CCN* → CN* + C* on Si-terminated NiSi2(111) by optB88-vdW//rev-vdW-DF2 (remark: the same calculation in rev-vdW-DF2 missed its lab check) -> forward activation barrier from the adsorbed reactant 1.91 eV
CaO by r2SCAN+rVV10 with PBEsol's Born charges and ε∞ -> static εr (at 0 K) 14.2
ZrO2 (polar orthorhombic Pca2₁) doped with Mn on 6.25% of the cation sublattice and charge-balanced by vacancies on 3.12% of O sites, zero pressure, one Zr30Mn2O62 SQS by LDA -> tr(ε^S)/3 (static, relative) 24.7, ε11^S (static, a = long axis) 21.0, εb at fixed strain (static) 25.6, low-frequency dielectric constant along [001], the polar axis, at constant strain 27.5
homogeneous gas reaction in which InF3 and AlI3 swap ligands to yield InF2I and AlFI2 by ωB97X-D3(BJ) -> In-I bond length in the first product (bond formed by the reaction) 2.56 angstrom, Mayer bond order (MBO) of the newly formed In–I bond in the first product 1.17, partial atomic charge (Hirshfeld) on In in product 1 0.76 e, Al–F internuclear separation for the new bond in the second-listed product 1.64 angstrom, Mayer bond order between the newly bonded Al and F atoms in the second product 1.14, Hirshfeld (stockholder) charge on the second product's Al atom 0.50 e
clean (0001)-oriented α-Al2O3 surface, surface Al atom (bonded to 3 O, and to O of the adsorbate; 0.3 Å above the adsorbate-free surface's top heavy atom) beside intact adsorbed iPrOH, at a coverage of 0.73/nm² by r2SCAN ΔSCF on r2SCAN+rVV10 geometries -> Al 2p3/2 core-level shift with respect to the substrate line -0.13 eV, Al 2p3/2 initial-state shift vs. the substrate line -0.55 eV, Al 2p3/2 core-level shift from the substrate line (final-state part only) 0.42 eV
TiN(001)/amorphous ZrO2/TiN(001), O atom (bonded to 3 Zr at 2.06 to 2.11 Å; 4.2 Å into the amorphous ZrO2 from the electrode's outer plane) in a stack by r²SCAN (remark: one small model of the interface; the stack has a lower, rebuilt form) -> ground-state net Bader charge on the oxygen atom -1.36 e, number of screening electrons drawn onto the core-hole atom in states within roughly 1 eV of the Fermi energy 0.00
the aqueous reaction H3PO4 + Ge(OH)2(SiH3)2 → P(O)(OH)2(OGe(OH)2(SiH3)) + SiH4, undissociated molecules at 1 mol/L in pure water, no explicit solvent by ωB97M-V/C-PCM//B3LYP-D4 (remark: checked against only a few measurements) -> ΔG_rxn at 25 °C -52.2 kJ mol⁻¹
gas-phase reaction La(hfac)3 → La(hfac)2 + hfac, hfac: hexafluoroacetylacetonato by a collision-limit estimate on ωB97M(2)//PBE0-D3(BJ) (remark: not checked against measurements) -> log₁₀ of the upper-bound high-pressure-limit rate coefficient in s⁻¹ at 200 °C -31.1, log₁₀ of the upper-bound high-pressure-limit rate coefficient in s⁻¹ at 300 °C -21.9, log₁₀ of the upper-bound high-pressure-limit rate coefficient in s⁻¹ at 400 °C -15.4
CH3CH2CH2 on the (111) surface of platinum by rev-vdW-DF2 -> adsorbate net charge from Bader charge analysis 0.08 e, work function change upon adsorption at one adsorbate per 1.29 nm² -0.53 eV, ω_max of the adsorbate (harmonic) 3018 cm-1
Pt-substitutional S in freestanding ML 1T-PtS2 by rev-vdW-DF2 (remark: such values missed their lab check) -> (2+/+) thermodynamic transition level above the valence band edge -0.83 eV, (2+/+) thermodynamic transition level below the conduction band edge 2.59 eV, absolute (+2/+1) transition level (vacuum level = 0) -7.39 eV, (+/0) thermodynamic transition level above the valence band edge 0.30 eV, (+/0) thermodynamic transition level below the conduction band edge 1.46 eV, absolute (+1/0) transition level (vacuum level = 0) -6.26 eV
ZnO, interstitial O (O_i), charge +1, spin 1/2, about C1 symmetry, nucleus: Zn with 4 O at 1.92 to 2.10 Å, 2.1 Å from the atom with the most spin by HSE (remark: the isotropic part lacks core polarization) -> ⁶⁷Zn A-tensor principal value closest to zero -5.24 MHz, middle ⁶⁷Zn A-tensor principal value (ordered by magnitude) -12.5 MHz, principal component of A(⁶⁷Zn) with the largest absolute value -14.1 MHz
free-standing monolayer 1H-MoS2 with one Mo vacancy, 80 atoms per periodic cell of the layer by HSE06+rVV10 on r2SCAN+rVV10 geometries -> vacuum-referenced HOMO energy -6.27 eV, lowest unoccupied level relative to vacuum -5.38 eV
fluorine substituting for oxygen in amorphous indium gallium oxide with In:Ga = 2:1, defect charge +1, fluoride anion with Ga–F and In–F bonds of 1.97 and 2.28 Å, respectively by r²SCAN (remark: a learned potential made the glass) -> wavenumber of the highest harmonic normal mode of the defect in a frozen host 370 cm-1, Bader effective charge of that F -0.80 e
the reaction CCHCHCCHO* → CHCHCCHO* + C* on Ir(111) by r2SCAN+rVV10//rev-vdW-DF2 (remark: the same calculation in rev-vdW-DF2 missed its lab check) -> forward activation barrier from the adsorbed reactant 1.27 eV
monoclinic InGaZnO4 [P2/m], P-on-O substitution (PO), ordered-cation model, O site with local environment Ga×2, Zn×2, mean 2.03 Å, N↑ − N↓ equivalent to 1 μB at q = +2 and 0 μB at q = +1 by HSE06 + one-dimensional multiphonon theory (remark: one charge is never the lowest (negative U); depends on where the coupling is taken; such values missed their lab check badly, and real capture can be far faster) -> direct multiphonon hole capture cross-section at room temperature, charge state +1 1.7e-18 cm², direct multiphonon hole capture cross-section at 150 K, charge state +1 1.3e-19 cm², direct multiphonon hole capture cross-section at 450 K, charge state +1 5.7e-18 cm², direct multiphonon hole capture coefficient at room temperature for the defect in charge state +1 1.4e-11 cm³/s, thermal activation energy of σp near 300 K, hole capture by the defect in charge state +1 0.08 eV
adsorbed Cl atom on the Pd(111) surface, 1.7 Cl atoms per nm², energetically preferred site by rev-vdW-DF2 -> vertical offset of Cl above the highest atoms of the clean substrate 1.79 angstrom, shortest Cl–Pd distance 2.43 angstrom, partial charge on Cl from Bader analysis -0.33 e